{"compound": "tetragonal ordered In0.5Ga0.5N", "space_group": "P-4m2", "method": "PBEsol", "remark": "doubtful: it includes the strain energy of another functional's geometry", "mixing energy relative to GaN and InN in the F-43m structure [meV per atom]": 46.12}